Computed values

Experimentally, AlN (wurtzite, P63mc) at ambient pressure has a static permittivity of 8.8.
Q: What does r²SCAN give for wurtzite AlN (under 3 GPa)?
A: The static k value is 8.1.

Task: estimate the PBE result for Y3TlZnP4 (yttrium thallium zinc phosphide) (P-43m, cubic) (+1.6% (001) biaxial strain).
Answer: static k value 12.4

Q: What does PBEsol give for Al5BP6 (Cm) (on the lattice of Ga5BP6)?
A: The static k value is 10.9.

Measurements on unstrained BN (zincblende, F-43m) find a static permittivity of 7.1.
Q: What does PBE give for BN (F-43m) (-1.5% biaxial strain in the (111) plane)?
A: The static k value is 6.8.

Q: What does PBE give for CsBa2AsBr2 (P-6m2, hexagonal) (-0.75% (0001) biaxial strain) (remark: doubtful)?
A: The static k value is 12.4.

Measurements on NaN3 (R-3m) at ambient pressure find a static permittivity of 6.4.
Task: estimate the PBEsol result for NaN3 (sodium nitride) (C2/m, monoclinic) (under 1.5 GPa).
Answer: static k value 4.6

Task: estimate the PBEsol result for SiGeN2O (P21, monoclinic) (+2% equibiaxial strain in (100), other strain components zero).
Answer: static k value 6.9

Task: estimate the PBEsol result for Y2ScInN4 (P2/m) (-2.4% biaxial strain in the (001) plane, other dimensions held) (remark: doubtful).
Answer: static k value 48.8

In experiments on Hf0.5Zr0.5O2 (alloy, Pca21), the static permittivity is 33.66 (at 100 kHz, 12 nm ALD ferroelectric film between TiN electrodes, annealed at 500 °C, from butterfly-shaped voltage sweep, capacitance-voltage).
Task: estimate the PBEsol result for HfZrO4 (hafnium zirconium oxide) (P-4m2, tetragonal) (+1.5% (001) biaxial strain) (remark: doubtful).
Answer: static k value 153.3

Q: What does PBE+D3(BJ) give for HfCl4 (hafnium chloride) (P2/c, monoclinic) (+2% [100] uniaxial strain)?
A: The static k value is 5.6.

Task: estimate the PBEsol result for β-LiAlO2 (cell parameters taken from LiGaO2).
Answer: static k value 6.9

Task: estimate the r2SCAN+D3(BJ) result for InGa2P3 (indium gallium phosphide) (I-4m2, tetragonal).
Answer: static k value 11.8

Q: What does r²SCAN give for BeTeO4 (I-4, tetragonal)?
A: The static k value is 5.2.

Q: What does PBEsol give for InAlN2 (indium aluminum nitride) (P3m1, trigonal) (remark: doubtful)?
A: The static k value is 10.8.

Task: estimate the r²SCAN result for stibiocolumbite (SbNbO4) (-1% (001) biaxial strain).
Answer: static k value 61.2

In experiments on unstrained MgSiO3 (enstatite, Pbca), the static permittivity is 8.23.
Q: What does PBE give for high-temperature clinoenstatite (MgSiO3) (+1% strain along the [100] axis, no transverse cell relaxation)?
A: The static k value is 7.0.